First-principles data

crystal; symmetry; system; functional; result
HfSn3O8; P2; interstitial H atom; the study of a defect in DD-RSH-CAM (with r2SCAN+rVV10's lattice and size correction); DD-RSH-CAM defect formation energy of the +1 hydrogen interstitial at the valence band edge (relative to gaseous H2) -3.56 eV
LiCaLuMg3N4; Pc; -; r2SCAN meta-GGA; net magnetization 0.0 Bohr magnetons per atom
ZrNbCu2GeSi; I4mm; -; r2SCAN meta-GGA; mean energy for a set of vacant lattice sites 2.08 eV
NaHf2V2Ge2O; P4/nmm; -; a learned potential, on a structure that the potential relaxed and DFT didn't; "MLIP-relaxed volume (no DFT relaxation) 16.21 Å^3/atom; formation energy from a machine-learning potential on its own relaxed structure without DFT relaxation -1.069 eV atom⁻¹; ML-potential decomposition energy (negative if stable, structure relaxed by the potential and not by DFT) 130 meV atom⁻¹"
YbSn2P2; R-3m; -; r2SCAN+rVV10; "density 6.65 g/cc; cohesive energy Ec 3.89 eV atom⁻¹; N(EF) 0.149 per eV per atom"
Cs2NaGdHF5; Amm2; -; an estimate of Ce³⁺'s light (r2SCAN+U ΔSCF and a learned potential's force constants, scaled to measurement); estimated Eem (Ce³⁺, 5d→4f) 2.29 eV
TlSi18As6; P-31m; -; r2SCAN meta-GGA; "elastic shear modulus 21 GPa; Young's modulus (Y) 52 GPa"
Y3Bi2O; P4/nmm; (1 1 0) slab; r2SCAN meta-GGA; electron work function 3.0 eV